Within DFT (PBEsol), a 2D sheet of TiSSe (remark: doubtful) is found to have a work function φ of 5.51 eV.
Within DFT (PBE), the CdHgSSe(112̄0) surface (#160) (film thickness 6.4 Å) is found to have an ionisation energy of 5.56 eV.
Within DFT (PBE), CuPt-ordered InAs₀.₅Sb₀.₅ (#160) is found to have a cell volume per atom of 33.5 A^3/atom.
monoclinic indium monoselenide (#12) was studied in PET-MAD-S 1.6+D3(BJ) (machine-learned potential) (remark: doubtful: it relaxed to a cell whose proportions differ from the given one's by over 8%), where its formation energy equals -0.65 eV/atom. Experiment gives InSe (phase not stated) a formation enthalpy of -118 kJ/mol (powder, 298.15 K, uncertainty 13 kJ/mol, auxiliary data not documented, oxygen combustion calorimetry).